Task: estimate the r2SCAN+rVV10//rev-vdW-DF2 result for the reaction OH* → H* + O* on Mo/Si-terminated tetragonal MoSi2(110) (remark: not checked against measurements).
Answer: energy of reaction with all species adsorbed separately -0.36 eV

Q: What does rev-vdW-DF2 on r2SCAN+rVV10 geometries give for the reaction Si-O + NH3 → Si-NH2 + H-O of one molecule with one Si-O bond in amorphous SiO2 of ordinary density, built by bond switching (at one 1.62 Å bond picked as typical, with the attacked Si bonded to 4 O, and the leaving O to 2 Si at an angle of 157° to the bond) (remark: the same calculation in r2SCAN+rVV10 missed its lab check on reaction energies; the glass is a bond-switching model)?
A: The overall reaction energy from the free gas molecule and guest-free glass to the product (negative if downhill) is 1.23 eV.